DFT results

Compound	Symmetry	Functional	Remark	Energy of mixing from Cu2SnS3 and Cu2SnTe3 in the Cc structure [meV/atom]
Cu2SnTe2S	Cc, No. 9	DFT-LDA	doubtful: it includes the strain energy of another functional's geometry	9.556